{"compound": "CuInS2(101)/tetragonal BaTiO3(110) junction, lattice match 2", "method": "r2SCAN+rVV10 with HSE06 band edges", "valence offset (film less substrate) [eV]": 2.29, "conduction offset (film less substrate) [eV]": 0.196}
{"compound": "Fm-3m Cs2TeCl6(100) on Pbcn BiVO4(010)", "method": "r2SCAN+rVV10 with HSE06 band edges", "valence offset (film less substrate) [eV]": 1.39, "conduction offset (film less substrate) [eV]": 1.02}